First-principles data

Bi₂PTe₃IBr₂ (P31m, No. 157) / HSE06 / calculated least direct gap 1.39 eV
ZrOS (P2₁3, No. 198) / r²SCAN+rVV10 / net moment 0.0 μB/atom
Li₂Sc₂O (Fd3̄m, No. 227) / r²SCAN+rVV10 / density 1.91 g/cm³ / energy above competing phases 205 meV/atom / cohesive energy 4.02 eV/atom / states at Fermi level 0.84 per eV per atom
Na₈Li(CN₂)₃(N₃)₃(321) slab (Pm3̄m, No. 221) / r2SCAN (remark: perhaps lowered by a distortion) / surface energy 0.6 J/m2